Simulation summary

crystal; space group; case; method; remark; Eem (radiative e⁻ capture, initial charge +2) [eV]
tetragonal GeSi3; P-4m2, #115; Se incorporated on the Ge sublattice, ordered alloy; r²SCAN with HSE06 band edges; "such peaks were too low in GaN; this method missed its lab check on levels"; 0.52